Calculations on Ge on the Ga site in HfFeCoGa (space group F-43m) (on 1 of 8 sublattice sites) with r2SCAN meta-GGA yield a cell length a of 5.956 angstrom, an avg. dopant–NN distance (8 neighbors) of 2.565 angstrom and an atomic volume change ΔΩ/Ω0 of -0.114 %.

Calculations on Sc3GeS2 (space group Immm) with DFT (PBEsol) (remark: without LO-TO splitting) yield a highest Γ-point phonon frequency of 311 cm-1.

With r2SCAN meta-GGA, we obtain for hexagonal ScRuSi a ΔHf of -0.98 eV atom⁻¹.

Calculations on Ca2VO4 (space group Pbam) with DFT (PBEsol) (remark: without LO-TO splitting) yield a highest Γ-point phonon frequency of 689 cm-1.